Computed values

compound  system  functional  remark  molecular adsorption energy (negative if bound) [eV]
amorphous SiO₂ surface with an OH density of 4.1 nm⁻²  MoO2Br2 adsorbed, 1.45 nm² cell  optB88-vdW//r2SCAN+rVV10  not checked against measurements; one patch of a glass that a learned potential made; the slab has a lower form  -1.07